Q: What does BEEF-vdW give for Pd4CaO8 [R-3m, No. 166] (ε_biax = +3% in the (0001) plane, all other strains zero)?
A: The energy relative to the unstrained cell is 18.83 meV/atom and the mean in-plane stress, positive in tension is 6.661 GPa.